Simulation summary

Nitrogen at an interstitial site (N<sub>i</sub>) in orthorhombic Ga<sub>2</sub>Sr<sub>2</sub>O<sub>5</sub> (space group No. 61) was studied in the study of a defect (r2SCAN, against HSE06's band edges), where its defect formation enthalpy at mid-gap E<sub>F</sub> under the growth conditions most favourable to the defect equals 4.74 eV and its interstitial E<sub>f</sub> at E<sub>F</sub> = E<sub>g</sub>/2 (elemental chemical potential) equals 3.71 eV.
Within the study of a defect (r2SCAN, against HSE06's band edges), sulfur at an interstitial site (S<sub>i</sub>) in orthorhombic HfAl<sub>2</sub>O<sub>5</sub> (space group No. 63) is found to have a defect formation enthalpy at mid-gap E<sub>F</sub> under the growth conditions most favourable to the defect of 3.58 eV and an interstitial E<sub>f</sub> at E<sub>F</sub> = E<sub>g</sub>/2 (elemental chemical potential) of 3.58 eV.
Substitutional indium on the germanium site (In<sub>Ge</sub>) in tetragonal ZnCdGe<sub>2</sub>P<sub>4</sub> (space group No. 82) was studied in the study of a defect (r2SCAN, against HSE06's band edges), where its defect formation enthalpy at mid-gap E<sub>F</sub> under the growth conditions most favourable to the defect equals 0.29 eV and its ΔH<sub>f</sub> of the defect at E<sub>F</sub> = E<sub>VBM</sub> + E<sub>g</sub>/2 on its energetically preferred site, in its most favorable growth limit equals 0.29 eV.
Substitutional phosphorus on the selenium site (P<sub>Se</sub>) in trigonal ZnMgSeS (space group No. 156) was studied in the study of a defect (r2SCAN, against HSE06's band edges, with one trapped carrier's self-interaction removed), where its defect formation enthalpy at mid-gap E<sub>F</sub> under the growth conditions most favourable to the defect equals 0.76 eV.
Substitutional boron on the silicon site (B<sub>Si</sub>) in orthorhombic SiO<sub>2</sub> (space group No. 72) was studied in the study of a defect (r2SCAN, against HSE06's band edges, with one trapped carrier's self-interaction removed), where its defect formation enthalpy at mid-gap E<sub>F</sub> under the growth conditions most favourable to the defect equals 0.70 eV.
The selenium vacancy (V<sub>Se</sub>) in spinel CdY<sub>2</sub>Se<sub>4</sub> was studied in the study of a defect (r2SCAN, against HSE06's band edges), where its defect formation enthalpy at mid-gap E<sub>F</sub> under the growth conditions most favourable to the defect equals 0.76 eV.
Fluorine at an interstitial site (F<sub>i</sub>) in tetragonal Cu<sub>2</sub>AgAsS<sub>4</sub> (space group No. 121) was studied in the study of a defect (r2SCAN, against HSE06's band edges, with one trapped carrier's self-interaction removed), where its defect formation enthalpy at mid-gap E<sub>F</sub> under the growth conditions most favourable to the defect equals 1.44 eV and its interstitial E<sub>f</sub> at E<sub>F</sub> = E<sub>g</sub>/2 (elemental chemical potential) equals -1.41 eV.
Substitutional indium on the tin site (In<sub>Sn</sub>) in tetragonal SnCd<sub>2</sub>SiAs<sub>4</sub> (space group No. 82) was studied in the study of a defect (r2SCAN+rVV10, against HSE06's band edges), where its defect formation enthalpy at mid-gap E<sub>F</sub> under the growth conditions most favourable to the defect equals 0.28 eV and its ΔH<sub>f</sub> of the defect at E<sub>F</sub> = E<sub>VBM</sub> + E<sub>g</sub>/2 on its energetically preferred site, in its most favorable growth limit equals 0.28 eV.
Within the study of a defect (r2SCAN+rVV10, against HSE06's band edges), boron at an interstitial site (B<sub>i</sub>) in trigonal Cd<sub>5</sub>TeSe<sub>4</sub> (space group No. 156) is found to have a defect formation enthalpy at mid-gap E<sub>F</sub> under the growth conditions most favourable to the defect of 4.07 eV and an interstitial E<sub>f</sub> at E<sub>F</sub> = E<sub>g</sub>/2 (elemental chemical potential) of 4.07 eV.
Substitutional nitrogen on the oxygen site (N<sub>O</sub>) in orthorhombic GaInBa<sub>2</sub>O<sub>5</sub> (space group No. 74) was studied in the study of a defect (r2SCAN+rVV10, against HSE06's band edges), where its defect formation enthalpy at mid-gap E<sub>F</sub> under the growth conditions most favourable to the defect equals 2.24 eV.
Within the study of a defect (r2SCAN+rVV10, against HSE06's band edges), substitutional platinum on the indium site (Pt<sub>In</sub>) in rhombohedral InCdPSe (space group No. 160) is found to have a defect formation enthalpy at mid-gap E<sub>F</sub> under the growth conditions most favourable to the defect of 3.53 eV.
Within the study of a defect (r2SCAN, against HSE06's band edges), substitutional lutetium on the silicon site (Lu<sub>Si</sub>) in monoclinic ZnCu<sub>2</sub>SiTe<sub>2</sub>Se<sub>2</sub> (space group No. 5) is found to have a defect formation enthalpy at mid-gap E<sub>F</sub> under the growth conditions most favourable to the defect of 1.60 eV.